Calculated properties

1. adsorbate-free W (110) facet, surface W atom (bonded to 10 W, and to Mo of the adsorbate; level with the adsorbate-free surface's top heavy atom; one of 2 alike) beside the adsorbed product of the step MoCl3* → MoCl2* + Cl* (earlier: MoCl5 dissociates at its bond to Cl, then the fragment gives Cl to the face), surface coverage 0.88 nm⁻²: r²SCAN ΔSCF on r²SCAN+rVV10 geometries (remark: its lab check passed, but had no case like this; one Cl had left the Mo atom beforehand, which the equation doesn't show; the product may have lower forms) Fermi-referenced W 4f7/2 XPS binding energy calibrated to a single measured peak 31.01 eV, W 4f7/2 BE shift from the substrate signal -0.38 eV, W 4f7/2 XPS shift due to initial-state effects, measured from the substrate's own peak -0.36 eV, core-hole screening contribution to the W 4f7/2 BE shift relative to the substrate signal -0.02 eV